NbAsO5 in P4/nmm, No. 129 / PBE / average high-frequency dielectric constant 4.259
MgSn3O4 (magnesium tin oxide) in Pmm2, No. 25 / r²SCAN+rVV10 (remark: doubtful: it includes the strain energy of another functional's geometry) / heat of formation -1.74 eV/atom
La4Y2O9 (lanthanum yttrium oxide) in C2/m, No. 12 / SevenNet-l3i5 (machine-learned potential) / mean atomic volume 15.8 Å^3/atom
(11-20) Zn3SSeTe surface in P3m1, No. 156, 4.1 Å thick layer / PBEsol / calculated electronic band gap 2.51 eV
Li3Cl2I in I4/mmm / LDA (remark: without LO-TO splitting) / highest Γ-point phonon frequency 368 1/cm
costibite (CoSbS), (100) facet, 7.2 Å thick layer / PBEsol / average nearest-neighbour interatomic distance 2.213 Å / height difference between the highest and lowest nuclei in the film 5.441 Å / shortest interatomic contact 2.075 Å
In5GaTe4Se2, sheet / PBEsol / E_vac − E_CBM 3.99 eV
Ti-Ta-W-Mo compound TiTaWMo in Cmm2, No. 35, (010) facet, 6.8 Å thick layer / PBE / calculated electronic band gap 0.00 eV
Pd-Au-Sn compound PdAuSn8 in C2, No. 5, bismuth on the tin site (BiSn) (site 1 of 2), 1 out of 24 / r2SCAN (remark: doubtful: it includes the strain energy of another functional's geometry) / substitution energy E_sub 0.18 eV
corundum (Al2O3), neutral vacant aluminum site (VAl), calculated in a cell of 40 atoms / LDA / total magnetic moment per cell 3 μB / maximum spin magnetic moment on a single atom 0.384 μB
ordered NiGe0.25Si0.75 in R3, No. 146, iron on the nickel site (FeNi) (next to 1 Ge, 6 Ni and 6 Si), 6.25% Fe doping / MS2 / mean density of states in a window of roughly ±0.4 eV centred on E_F 0.365 states/eV per atom
(001) MnP-type NiSi surface, 11.3 Å thick layer / r2SCAN / mean density of states in a window of roughly ±0.2 eV centred on E_F 0.377 states/eV per atom